Simulation summary

tantalum telluride Ta2Te (P4/nmm) by r2SCAN+rVV10 → magnetization M 0.00 Bohr magnetons per atom
Ba-Sr-Ir compound BaSrIr (P21/m) by r2SCAN+rVV10 (remark: the magnetic order is undecided) → magnetization M 0.11 Bohr magnetons per atom
barium nickel tin oxide Ba24NiSn7O40 (I-4) by r2SCAN (remark: the magnetic order is undecided) → magnetization M 0.06 Bohr magnetons per atom
calcium oxide CaO by r2SCAN+U → magnetization M 0.00 Bohr magnetons per atom